| compound | space group | case | method | ⟨δ⟩ relative to the SmPd₃ source [mm/s] |
|---|---|---|---|---|
| gadolinium pyrosilicate | P2₁/c | 155Gd Mössbauer spectrum | r²SCAN | 0.59 |
| Gd₂CuGa₃ | P3m1 | 155Gd Mössbauer spectrum | r²SCAN | 0.45 |